Crystal & Theory & Remark & Adiabatic ionization energy [eV] \\
\hline
gaseous CHCN & ωB97M-V//ωB97X-D3(BJ) & not checked against measurements & 10.61 \\